Simulation summary

With bond-order (force field), we obtain for CdZnTe2 [R3m] (-3% biaxial strain in the (0001) plane, other dimensions held) a strain energy per atom of 16.34 meV per atom and an average in-plane normal stress (+ tensile, − compressive) of -3.148 GPa.

Calculations on Na2ScTiO4 [P2/m] (+0.8% biaxial strain in the (001) plane) with r²SCAN (remark: doubtful) yield a strain energy per atom of 1.129 meV per atom.

Calculations on anatase TiO2 [I41/amd] (-1.5% uniaxial strain along [100], other dimensions held) with GFN1-xTB (tight binding) yield a strain energy per atom of 1.646 meV per atom and a uniaxial stress σ (positive in tension) of -3.585 GPa.

Calculations on MnCo₄Te₆ [No. 148] (-3% equibiaxial strain in (0001)) with PET-OMat-S (machine-learned potential) (remark: not the ground state) yield a strain energy per atom of 12.05 meV per atom and an average in-plane normal stress (+ tensile, − compressive) of -3.391 GPa.